Compound  Symmetry  Theory  Volume [A^3/atom]
ScTi2N3  Immm  DFT (r2SCAN)  10
Co2PdNb4S12  C2/m  r2SCAN+rVV10  19
CrNi6Ga  P4/mmm  DFT (r2SCAN)  11
In2GaP3  I-4m2  r2SCAN+rVV10  24
AgZn2InS4  I-42m  DFT (r2SCAN)  22
Pr2Ni5B4  C2/m  DFT (r2SCAN)  12
ZnSiF6 (zinc hexafluorosilicate)  R-3  r2SCAN+rVV10  11
CsAg  R-3m  DFT (r2SCAN)  53
half-Heusler LiMgSb  F-43m  r2SCAN+rVV10  24
Co7Si16Sb  Fm-3m  DFT (r2SCAN)  13
Sr22Nb10O47  P1  DFT (r2SCAN)  15
Co47Ga16Bi  Fmm2  DFT (r2SCAN)  12